Simulation summary

Task: estimate the PBEsol result for CNVW [P3m1] (with the lattice vectors of NbWCN).
Answer: (ρλ)_ab 49.59 10⁻¹⁶ Ω m² and ρ × λ parallel to the c axis 45.73 10⁻¹⁶ Ω m²